DFT results

crystal, symmetry, system, theory, result
ZrVCu4, F-43m, (100) surface, r2SCAN, surface energy σ 1.95 J m-2
TaBN, "P-3m1, no. 164", -, r²SCAN+D4, E_f -0.68 eV per atom